Relaxed structures from a DFT study of these cases:
- N on O's site with added F near the interface of amorphous Al2O3 on amorphous InGaZnO4
- N on O's site near the interface of amorphous Al2O3 on amorphous InGaZnO4

They can include metastable forms and reference structures, such as a clean host or a free molecule. Learned potentials proposed many of the starting structures, and made any amorphous part.

A periodic cell (Al52FGa20In20NO157Zn20, charge +5, net moment 1 μB), relaxed in HSE06:
271
Lattice="11 0 0 0 11 0 0 0 25.6374" pbc="T T T"
Ga 8.306 3.725 0.268
O 7.546 9.462 0.269
O 0.233 9.892 0.261
In 2.6 3.931 0.544
Zn 6.882 0.225 0.704
Zn 3.51 0.513 0.711
O 5.648 7.191 0.669
Ga 5.688 5.307 1.065
O 9.016 5.265 1.108
In 3.557 7.5 1.146
In 9.38 9.064 1.055
O 5.767 3.232 1.167
In 10.96 6.107 1.153
O 1.379 7.696 1.175
O 3.838 5.369 1.412
O 9.09 2.631 1.56
Zn 10.991 2.882 1.617
O 0.407 0.949 1.755
O 3.066 2.164 1.751
Zn 1.405 9.636 1.849
O 3.274 9.866 1.757
O 0.937 4.445 2.248
O 5.752 0.283 2.391
Ga 5.621 2.11 2.536
O 9.637 7.515 2.525
O 8.752 10.57 2.491
O 6.41 5.612 2.853
Zn 8.426 5.849 2.888
Ga 10.315 0.321 3.057
O 4.307 7.74 3.145
Zn 8.698 2.914 3.38
Ga 2.785 2.02 3.541
O 0.336 9.733 3.503
In 4.243 9.911 3.59
O 7.029 2.155 3.761
O 1.06 6.74 3.787
O 4.528 2.735 3.929
Zn 4.932 4.755 3.859
Ga 1.409 4.909 3.989
Ga 10.693 7.961 3.963
In 7.363 10.97 4.101
O 9.323 4.466 4.338
Zn 2.885 7.155 4.32
In 6.071 7.412 4.286
O 9.984 1.498 4.429
O 2.918 0.436 4.513
O 1.622 3.008 4.54
O 6.007 9.475 4.547
O 3.21 5.22 4.611
O 7.99 7.006 4.951
Zn 1.469 10.003 5.059
O 2.986 8.845 5.242
Zn 10.721 3.273 5.336
Ga 5.822 2.527 5.396
O 6.189 4.349 5.457
O 8.669 10.135 5.589
O 10.679 8.204 5.766
O 6.693 1.024 5.908
O 0.824 4.907 5.943
In 8.204 5.15 5.93
O 5.273 6.983 6.188
In 9.812 0.624 6.425
In 2.711 3.967 6.368
Zn 2.95 0.824 6.535
O 4.337 2.477 6.629
In 8.688 8.309 6.606
Zn 0.345 6.595 6.715
O 0.82 10.801 6.714
O 9.963 2.659 7.038
In 3.884 8.215 7.03
Zn 5.571 5.291 7.167
O 9.415 6.382 7.327
O 4.261 10.416 7.421
In 6.47 10.813 7.489
O 2.119 2.369 7.687
O 3.724 5.2 7.744
O 1.73 7.752 7.666
O 7.388 4.534 7.783
Ga 0.84 9.393 7.904
O 7.139 8.913 7.993
O 8.491 0.575 8.107
Ga 4.198 2.214 8.509
In 7.974 2.62 8.505
O 6.035 1.66 8.671
In 0.313 3.035 8.675
O 10.145 9.181 8.654
Zn 8.774 5.522 8.94
O 4.322 8.273 9.112
Ga 3.961 10.112 9.318
O 1.978 9.746 9.386
O 1.412 4.588 9.525
Ga 3.231 4.98 9.476
O 9.421 3.782 9.578
O 3.596 0.884 9.675
O 10.999 1.259 9.723
O 5.815 5.956 9.712
Zn 2.023 7.729 9.676
In 6.366 8.178 9.807
In 9.405 0.011 9.914
O 4.013 3.387 9.937
Zn 1.692 0.541 10.144
O 8.346 7.114 10.135
Ga 9.954 8.054 10.149
O 5.654 10.188 10.425
O 6.498 4.1 10.462
Zn 6.184 1.107 10.552
O 8.07 1.496 10.633
N 6.43 5.287 10.616
O 0.385 7.068 10.573
O 3.072 6.42 10.713
O 9.695 9.495 11.326
Ga 3.453 2.567 11.536
In 1.14 5.3 11.519
In 9.22 2.904 11.605
O 2.133 1.345 11.832
Ga 4.015 7.503 11.914
Zn 7.876 6.368 11.96
O 5.848 7.763 12.009
O 3.324 9.282 11.977
O 0.019 3.664 12.139
O 5.034 1.568 12.185
O 2.909 4.138 12.282
Zn 4.894 10.44 12.318
O 8.395 4.639 12.501
O 10.045 1.289 12.943
Ga 9.763 9.014 13.112
Ga 0.892 1.328 13.155
O 8.264 7.859 13.196
O 0.504 8.25 13.443
Ga 2.116 9.222 13.376
O 3.393 7.032 13.536
Ga 5.863 2.213 13.698
F 5.469 4.03 13.704
Zn 3.581 5.041 13.742
O 0.773 5.55 13.652
Ga 6.559 8.354 13.722
O 7.634 2.447 13.934
Al 0.096 3.968 13.89
O 6.072 10.162 13.911
O 1.414 10.794 14.03
Al 8.08 4.174 14.129
O 1.111 2.656 14.377
O 9.486 9.973 14.618
Al 0.621 6.933 14.669
In 9.246 1.097 14.877
O 9.635 3.897 14.893
O 7.439 5.553 15.03
O 3.022 9.157 15.032
O 5.728 7.599 15.245
O 5.225 1.51 15.279
Al 3.622 7.485 15.387
O 4.106 5.692 15.542
O 10.148 7.183 15.578
Al 6.073 10.938 15.561
O 1.942 6.746 15.78
Al 1.942 10.413 15.763
O 3.056 3.456 15.877
Al 5.829 5.723 15.889
Al 9.831 8.944 16.027
O 7.697 0.337 16.145
Al 8.58 6.49 16.145
Al 1.39 2.522 16.161
O 2.27 1.01 16.331
Al 2.411 5.065 16.294
O 10.544 1.879 16.419
O 8.194 8.269 16.386
O 0.446 9.613 16.421
Al 4.557 2.765 16.456
O 0.71 4.266 16.493
Al 9.894 3.576 16.749
O 5.806 4.056 16.682
O 5.488 9.773 16.741
Al 6.518 8.268 16.945
O 8.109 2.74 17.228
O 8.911 5.101 17.214
O 6.699 6.418 17.349
O 3.947 7.699 17.314
Al 7.305 4.226 17.632
O 2.701 10.127 17.656
Al 7.87 1.089 17.767
O 4.305 1.919 17.938
Al 4.203 9.338 17.889
O 2.57 5.237 18.021
O 1.516 2.51 18.14
Al 0.946 9.545 18.139
Al 2.623 1.036 18.184
Al 2.767 6.917 18.408
O 10.266 3.449 18.585
Al 1.102 4.278 18.594
O 1.355 7.913 18.626
O 10.179 9.038 18.628
O 6.472 0.5 18.67
O 9.32 0.733 18.719
O 6.714 8.503 18.721
Al 10.872 1.749 18.757
O 0.868 0.158 18.894
O 0.068 5.697 18.977
Al 7.184 6.779 19.166
Al 10.669 7.385 19.249
O 7.432 4.712 19.327
Al 9.407 4.987 19.294
O 8.924 6.799 19.398
Al 5.119 1.502 19.488
O 4.54 9.351 19.668
Al 9.464 10.261 19.694
Al 6.373 9.956 19.84
O 3.356 0.876 19.883
O 3.482 6.771 19.999
O 1.829 4.199 20.341
O 5.947 6.381 20.374
O 0.405 1.86 20.529
O 5.951 2.8 20.475
O 7.983 10.162 20.555
Al 0.951 0.154 20.782
Al 6.109 4.615 20.812
Al 4.844 7.753 20.813
O 5.563 0.351 20.913
O 2.098 9.762 20.897
O 9.7 4.623 21.021
Al 2.92 5.43 20.971
Al 3.781 10.507 20.973
O 0.115 7.433 21.064
O 10.448 10.274 21.12
Al 1.302 2.967 21.494
O 6.182 8.785 21.491
O 4.313 4.567 21.651
Al 6.55 1.656 21.839
Al 10.97 5.629 21.888
Al 1.739 8.262 21.869
O 1.695 6.338 21.986
O 3.597 8.195 22.092
Al 7.579 9.605 22.183
O 8.208 2.299 22.268
O 7.127 4.824 22.333
Al 8.76 4.094 22.432
O 2.675 2.407 22.517
O 0.974 0.419 22.589
O 0.515 4.003 22.672
O 3.86 10.916 22.785
Al 4.103 3.354 22.935
Al 10.58 10.21 22.923
O 9.049 9.04 23.021
O 6.993 0.1 23.062
O 9.761 5.919 23.143
O 5.565 2.377 23.153
Al 2.451 0.818 23.343
O 0.765 8.832 23.315
O 5.007 6.42 23.649
Al 6.561 5.753 23.741
Al 4.153 7.898 23.716
Al 9.256 7.435 23.814
Al 5.336 10.829 23.772
Al 8.619 1.622 23.877
O 9.954 0.487 24.209
O 9.306 3.491 24.184
O 7.559 7.154 24.236
O 5.355 9.126 24.282
Al 0.093 3.891 24.35
O 4.026 3.471 24.705
O 2.822 8.038 24.834
O 2.126 0.492 25.002
Al 5.675 2.625 25.036
O 6.705 4.615 25.134
Al 1.032 8.381 25.058
O 7.459 1.948 25.197
Al 6.538 8.214 25.232
O 5.161 0.796 25.268
O 1.007 5.085 25.258
O 10.264 7.64 25.263
O 0.571 2.536 25.351
Al 0.413 0.719 25.509

A periodic cell (Al52Ga20In20NO157Zn20, charge +7), relaxed in r2SCAN:
270
Lattice="11 0 0 0 11 0 0 0 25.6374" pbc="T T T"
Ga 8.318 3.676 0.294
O 7.527 9.457 0.28
O 0.275 9.912 0.297
In 2.614 3.905 0.54
Zn 6.908 0.249 0.615
Zn 3.574 0.406 0.663
O 5.648 7.169 0.664
Ga 5.756 5.289 1.04
In 9.393 9.05 0.983
O 9.055 5.218 1.104
In 10.974 6.118 1.138
In 3.577 7.472 1.147
O 5.906 3.211 1.207
O 1.404 7.68 1.21
O 9.075 2.578 1.641
O 3.911 5.276 1.569
Zn 10.946 2.935 1.657
O 0.519 1.015 1.803
O 3.303 2.092 1.784
O 3.251 9.827 1.76
Zn 1.387 9.577 1.894
O 0.98 4.457 2.238
O 5.702 0.222 2.318
O 8.796 10.565 2.425
Ga 5.39 2.06 2.486
O 9.592 7.523 2.521
O 6.442 5.644 2.838
Zn 8.434 5.821 2.847
Ga 10.331 0.371 2.996
O 4.281 7.72 3.177
Zn 8.498 2.875 3.409
Ga 2.723 2.027 3.525
O 0.283 9.751 3.529
Zn 4.742 4.819 3.607
In 4.186 9.908 3.597
O 6.864 1.988 3.805
O 0.948 6.754 3.854
In 7.315 10.877 3.859
O 4.455 2.804 3.979
Ga 1.351 4.926 3.997
Ga 10.595 7.997 3.993
O 9.207 4.44 4.309
Zn 2.78 7.193 4.277
In 6.07 7.394 4.258
O 9.91 1.484 4.398
O 2.901 0.477 4.543
O 1.546 3.013 4.497
O 3.138 5.267 4.641
O 5.937 9.532 4.622
O 7.999 7.081 4.975
Zn 1.441 10.141 5.034
Zn 10.641 3.281 5.239
O 2.881 8.876 5.215
Ga 5.828 2.668 5.365
O 6.133 4.49 5.357
O 8.286 10.232 5.714
O 10.574 8.26 5.826
O 0.73 4.884 5.95
In 8.129 5.188 5.926
O 5.309 7.049 6.193
In 9.711 0.65 6.346
O 7.044 1.698 6.339
In 2.651 3.97 6.359
Zn 2.959 0.919 6.548
O 4.347 2.529 6.706
Zn 0.249 6.565 6.697
In 8.612 8.297 6.665
O 0.663 10.795 6.691
O 9.82 2.742 6.944
In 3.802 8.159 6.949
Zn 5.45 5.315 7.051
O 4.355 10.461 7.241
In 6.598 10.847 7.202
O 9.35 6.333 7.392
O 1.887 2.352 7.509
O 1.685 7.675 7.631
Ga 0.745 9.292 7.75
O 7.185 4.64 7.831
O 3.649 5.242 7.763
O 8.594 0.557 8.146
In 7.889 2.622 8.14
O 7.156 9.003 8.051
In 0.177 3.05 8.547
Ga 4.446 2.241 8.556
O 10.103 9.044 8.641
O 6.138 1.58 8.821
Zn 8.604 5.459 8.98
O 4.304 8.254 9.02
Ga 3.926 10.147 9.059
O 1.944 9.79 9.199
O 3.494 0.924 9.47
Ga 3.155 4.945 9.49
O 9.256 3.658 9.55
O 1.391 4.362 9.652
Zn 2.03 7.777 9.666
In 6.302 8.395 9.808
In 9.445 10.798 9.848
Zn 1.626 0.637 9.913
O 10.888 1.38 9.927
O 4.138 3.438 9.95
O 8.214 7.089 10.171
Ga 9.928 7.919 10.152
O 5.378 10.229 10.384
O 0.386 6.939 10.457
Zn 6.354 0.899 10.606
O 3.103 6.419 10.652
O 6.159 5.251 10.751
O 8.163 0.891 11.051
O 6.957 3.271 11.122
O 9.818 9.342 11.346
In 9.502 2.422 11.428
N 6.806 4.439 11.377
Ga 3.496 2.653 11.527
In 0.948 5.221 11.527
O 2.282 1.24 11.753
Ga 4.022 7.532 11.833
O 3.088 9.181 11.808
Zn 3.919 10.872 11.76
Zn 7.675 6.867 12.039
O 5.859 7.881 11.994
O 4.971 1.52 12.152
O 2.837 4.156 12.251
O 10.448 3.977 12.356
O 7.476 4.929 12.458
O 10.212 1.08 12.954
Ga 1.046 1.163 13.166
Ga 9.845 9.116 13.186
O 8.213 8.114 13.328
Ga 2.188 8.989 13.436
O 3.316 7.174 13.47
O 0.493 8.177 13.469
Ga 6.004 1.376 13.675
Zn 3.215 5.194 13.723
O 0.931 5.502 13.68
O 7.497 2.401 13.787
Ga 6.514 8.674 13.817
O 1.615 10.679 13.994
Al 0.09 3.985 14.118
Al 7.94 4.051 14.146
O 6.232 10.494 14.115
O 1.145 2.594 14.248
Al 0.615 6.904 14.718
O 9.612 9.986 14.748
In 9.346 1.064 14.918
O 9.485 3.744 14.859
O 7.44 5.55 14.94
O 3.179 9.152 15.057
O 5.731 7.691 15.219
O 5.277 1.523 15.386
O 4.167 5.696 15.358
Al 3.699 7.497 15.436
O 10.168 7.163 15.637
O 3.063 3.487 15.821
Al 5.856 5.766 15.838
O 2.002 6.753 15.757
Al 2.089 10.389 15.771
Al 6.14 0.038 15.904
Al 1.426 2.513 16.087
O 0.64 4.276 16.064
Al 8.569 6.521 16.152
Al 9.915 8.949 16.215
O 7.822 0.374 16.254
O 2.324 1.025 16.296
Al 2.349 5.055 16.265
O 10.604 1.896 16.422
Al 4.572 2.818 16.445
O 8.217 8.306 16.38
O 0.598 9.574 16.391
O 5.835 4.103 16.621
Al 9.862 3.568 16.751
O 5.508 9.733 16.829
Al 6.577 8.282 16.994
O 8.917 5.101 17.156
O 8.128 2.776 17.26
O 6.744 6.435 17.289
O 3.977 7.624 17.346
Al 7.309 4.267 17.633
O 2.789 10.15 17.639
Al 7.935 1.149 17.862
Al 4.217 9.268 17.947
O 4.326 2.002 17.953
O 2.532 5.201 17.975
O 1.557 2.599 18.064
Al 1.045 9.568 18.122
Al 2.669 1.079 18.175
O 10.331 3.488 18.546
Al 2.775 6.863 18.466
O 10.204 9.079 18.481
O 6.474 0.517 18.619
O 1.419 7.942 18.627
Al 10.932 1.778 18.735
O 0.94 0.206 18.832
O 9.385 0.782 18.764
Al 1.168 4.284 18.782
O 6.753 8.492 18.753
O 0.124 5.728 18.883
Al 7.23 6.781 19.203
O 7.47 4.761 19.314
Al 9.467 5.043 19.266
O 8.968 6.835 19.311
Al 10.728 7.416 19.301
Al 5.142 1.524 19.507
O 4.569 9.324 19.695
Al 9.506 10.256 19.664
O 3.39 0.873 19.879
Al 6.395 9.952 19.865
O 3.493 6.725 20.049
O 1.89 4.238 20.44
O 5.977 6.386 20.389
O 0.498 1.905 20.478
O 6.027 2.809 20.467
O 8.024 10.168 20.525
Al 1.006 0.179 20.75
Al 6.161 4.62 20.839
Al 4.875 7.748 20.845
O 5.614 0.36 20.9
O 2.097 9.751 20.86
O 9.796 4.714 20.973
O 0.133 7.458 21.027
Al 3.778 10.469 20.982
O 10.487 10.327 21.082
Al 2.971 5.467 21.166
O 6.235 8.788 21.503
Al 1.314 2.972 21.559
O 4.41 4.566 21.696
Al 6.632 1.674 21.845
Al 1.69 8.167 21.81
Al 0.082 5.774 21.868
O 3.624 8.253 22.072
O 1.838 6.282 22.24
Al 7.637 9.622 22.172
O 8.302 2.339 22.269
O 7.224 4.846 22.324
Al 8.911 4.178 22.426
O 1.016 0.474 22.555
O 2.711 2.454 22.573
O 0.429 3.958 22.683
O 3.89 10.939 22.771
Al 10.64 10.23 22.891
O 7.035 0.111 23.045
Al 4.162 3.367 22.971
O 9.098 9.073 23.029
O 9.805 5.909 23.142
O 5.631 2.397 23.161
Al 2.49 0.837 23.337
O 0.808 8.867 23.312
O 5.064 6.457 23.639
Al 6.616 5.759 23.716
Al 4.149 7.91 23.694
Al 5.375 10.832 23.739
Al 9.298 7.444 23.778
Al 8.725 1.681 23.875
O 10.04 0.523 24.232
O 9.354 3.498 24.257
O 7.608 7.158 24.251
O 5.355 9.139 24.285
Al 0.133 3.929 24.378
O 4.096 3.499 24.751
O 2.853 8.043 24.86
O 2.168 0.512 25.002
Al 5.745 2.645 25.035
Al 1.072 8.395 25.037
O 6.729 4.599 25.114
O 5.196 0.81 25.242
O 7.519 1.934 25.191
O 10.31 7.641 25.244
Al 6.534 8.204 25.21
O 1.073 5.132 25.256
O 0.656 2.591 25.425
Al 0.472 0.747 25.529

A periodic cell (Al52Ga20In20NO157Zn20, charge +5), relaxed in r2SCAN:
270
Lattice="11 0 0 0 11 0 0 0 25.6374" pbc="T T T"
Ga 8.3 3.733 0.289
O 7.531 9.477 0.275
O 0.256 9.913 0.292
In 2.603 3.921 0.545
Zn 6.926 0.259 0.722
Zn 3.544 0.46 0.694
O 5.652 7.181 0.658
In 9.381 9.085 1.036
Ga 5.71 5.302 1.062
O 9.003 5.272 1.143
In 3.566 7.495 1.146
O 5.832 3.247 1.174
In 10.955 6.128 1.173
O 1.389 7.701 1.2
O 3.86 5.341 1.476
O 9.099 2.616 1.573
Zn 10.98 2.912 1.652
O 0.46 0.988 1.799
O 3.198 2.13 1.766
O 3.269 9.847 1.764
Zn 1.401 9.614 1.885
O 0.96 4.449 2.256
O 5.726 0.273 2.408
Ga 5.495 2.111 2.508
O 9.612 7.542 2.537
O 8.731 10.626 2.452
O 6.412 5.627 2.865
Zn 8.415 5.879 2.91
Ga 10.3 0.356 3.044
O 4.307 7.739 3.17
Zn 8.626 2.953 3.361
Ga 2.751 2.011 3.534
O 0.295 9.748 3.516
In 4.243 9.916 3.603
O 6.96 2.183 3.724
Zn 4.879 4.79 3.8
O 0.999 6.74 3.822
O 4.478 2.776 3.954
Ga 1.374 4.909 4.008
Ga 10.64 7.985 3.999
In 7.342 0.005 4.08
O 9.315 4.468 4.335
Zn 2.835 7.175 4.292
In 6.077 7.419 4.308
O 9.934 1.512 4.431
O 2.899 0.436 4.524
O 1.588 2.995 4.538
O 3.178 5.245 4.622
O 5.992 9.504 4.629
O 8.018 7.011 4.946
Zn 1.451 10.028 5.047
O 2.946 8.843 5.249
Zn 10.681 3.257 5.314
Ga 5.822 2.559 5.368
O 6.169 4.385 5.452
O 8.644 10.113 5.562
O 10.688 8.223 5.818
O 6.773 1.105 5.929
In 8.188 5.14 5.943
O 0.792 4.871 5.973
O 5.308 6.993 6.229
In 9.764 0.62 6.412
In 2.714 3.957 6.355
Zn 2.909 0.811 6.539
O 4.333 2.473 6.618
In 8.676 8.306 6.634
Zn 0.325 6.564 6.714
O 0.796 10.815 6.713
O 9.894 2.673 7.033
In 3.842 8.165 7.03
Zn 5.557 5.284 7.176
O 9.405 6.363 7.347
O 4.231 10.402 7.407
In 6.439 10.794 7.424
O 2.1 2.35 7.679
O 3.7 5.236 7.74
O 1.705 7.704 7.671
O 7.349 4.546 7.823
Ga 0.792 9.349 7.841
O 7.105 8.9 7.977
O 8.466 0.543 8.115
Ga 4.19 2.196 8.488
In 7.96 2.612 8.49
In 0.286 3.039 8.637
O 10.105 9.156 8.636
O 6.016 1.643 8.655
Zn 8.748 5.521 8.962
O 4.275 8.251 9.137
O 1.931 9.732 9.339
Ga 3.921 10.098 9.299
O 1.41 4.547 9.545
Ga 3.226 4.978 9.476
O 9.421 3.799 9.594
O 3.567 0.875 9.667
Zn 1.98 7.72 9.677
O 10.948 1.295 9.754
O 5.764 5.938 9.768
In 6.343 8.165 9.785
In 9.374 0.001 9.924
O 4.015 3.377 9.914
Zn 1.64 0.523 10.077
O 8.307 7.125 10.132
Ga 9.931 8.05 10.149
O 5.646 10.178 10.395
Zn 6.187 1.08 10.511
O 8.05 1.518 10.64
O 6.487 4.086 10.554
O 0.344 7.032 10.563
N 6.393 5.282 10.701
O 3.021 6.399 10.726
O 9.717 9.491 11.338
Ga 3.414 2.521 11.48
In 1.067 5.253 11.513
In 9.254 2.911 11.609
O 2.077 1.326 11.769
Ga 3.991 7.514 11.86
O 3.279 9.289 11.898
Zn 7.872 6.418 11.966
O 5.817 7.814 12.025
O 4.976 1.495 12.134
Zn 4.859 10.368 12.249
O 0.036 3.632 12.28
O 3.003 4.108 12.274
O 8.482 4.718 12.475
O 9.982 1.212 12.934
Ga 0.85 1.265 13.101
Ga 9.783 9.037 13.14
O 8.249 7.912 13.196
O 0.498 8.212 13.428
Ga 2.139 9.159 13.37
O 3.306 7.146 13.502
Ga 5.858 1.838 13.664
Zn 3.326 5.164 13.709
O 0.923 5.513 13.685
Ga 6.552 8.412 13.722
O 7.431 2.584 13.797
O 6.069 10.272 13.899
O 1.418 10.746 13.998
Al 0.192 3.945 14.092
Al 8.09 4.201 14.07
O 1.142 2.514 14.364
Al 0.632 6.926 14.676
O 9.525 9.954 14.678
In 9.337 1.065 14.93
O 9.571 3.705 14.853
O 7.407 5.571 14.95
O 3.091 9.191 15.023
O 5.713 7.64 15.227
O 5.191 1.478 15.316
O 4.124 5.687 15.409
Al 3.643 7.514 15.396
O 10.15 7.158 15.576
Al 6.066 10.922 15.63
Al 1.982 10.413 15.745
O 1.969 6.771 15.78
O 3.069 3.466 15.861
Al 5.827 5.745 15.863
O 7.702 0.358 16.13
Al 1.437 2.497 16.142
O 0.668 4.261 16.127
Al 8.558 6.501 16.13
Al 9.872 8.925 16.113
O 2.325 1.002 16.338
Al 2.364 5.061 16.263
O 8.195 8.282 16.366
O 0.509 9.592 16.407
O 10.595 1.852 16.493
Al 4.553 2.778 16.479
O 5.813 4.066 16.631
Al 9.88 3.557 16.729
O 5.484 9.744 16.763
Al 6.538 8.27 16.961
O 8.894 5.071 17.122
O 8.113 2.718 17.225
O 6.715 6.421 17.305
O 3.964 7.641 17.327
Al 7.311 4.209 17.614
O 2.738 10.114 17.658
Al 7.864 1.078 17.786
Al 4.207 9.288 17.92
O 4.318 1.949 17.972
O 2.528 5.203 17.983
O 1.549 2.578 18.092
Al 0.996 9.542 18.138
Al 2.64 1.035 18.203
O 10.299 3.473 18.542
Al 2.769 6.87 18.453
O 1.391 7.913 18.622
O 10.194 9.051 18.565
O 6.458 0.472 18.651
O 9.326 0.729 18.708
Al 10.88 1.751 18.692
O 6.728 8.491 18.723
O 0.902 0.191 18.84
Al 1.151 4.276 18.764
O 0.091 5.707 18.892
Al 7.199 6.766 19.163
O 7.458 4.709 19.298
Al 9.441 5.012 19.28
O 8.934 6.801 19.307
Al 10.698 7.396 19.312
Al 5.125 1.478 19.526
O 4.55 9.31 19.681
Al 9.472 10.248 19.68
O 3.364 0.836 19.902
Al 6.375 9.935 19.861
O 3.474 6.722 20.048
O 1.861 4.233 20.434
O 5.956 6.359 20.355
O 0.448 1.899 20.468
O 6.004 2.777 20.477
O 7.994 10.152 20.543
Al 0.97 0.179 20.754
Al 6.143 4.596 20.824
Al 4.861 7.727 20.835
O 5.586 0.327 20.921
O 2.048 9.737 20.863
O 9.77 4.694 20.991
O 0.103 7.438 21.038
Al 3.747 10.418 21.009
O 10.443 10.349 21.102
Al 2.949 5.455 21.155
Al 1.28 2.963 21.546
O 6.223 8.751 21.492
O 4.387 4.544 21.676
Al 1.655 8.162 21.815
Al 6.611 1.644 21.855
Al 0.063 5.761 21.882
O 3.613 8.292 22.054
O 1.83 6.285 22.236
Al 7.604 9.604 22.184
O 8.269 2.332 22.288
O 7.19 4.844 22.32
Al 8.871 4.174 22.439
O 2.686 2.438 22.548
O 0.993 0.47 22.561
O 0.434 3.967 22.689
O 3.868 10.931 22.796
Al 10.607 10.232 22.904
Al 4.138 3.344 22.954
O 9.074 9.07 23.036
O 7.009 0.098 23.054
O 9.782 5.915 23.149
O 5.6 2.366 23.163
Al 2.466 0.834 23.346
O 0.775 8.859 23.316
O 5.029 6.464 23.583
Al 6.58 5.772 23.711
Al 4.133 7.928 23.683
Al 9.28 7.449 23.798
Al 5.356 10.843 23.774
Al 8.693 1.685 23.9
O 10.01 0.524 24.236
O 9.33 3.514 24.25
O 7.577 7.171 24.233
O 5.35 9.139 24.283
Al 0.114 3.926 24.382
O 4.061 3.481 24.726
O 2.835 8.059 24.846
O 2.145 0.503 25.009
Al 5.713 2.635 25.039
Al 1.047 8.395 25.048
O 6.71 4.627 25.11
O 7.488 1.95 25.206
Al 6.536 8.223 25.221
O 5.189 0.805 25.284
O 1.025 5.131 25.276
O 10.277 7.651 25.266
O 0.636 2.577 25.401
Al 0.445 0.742 25.536
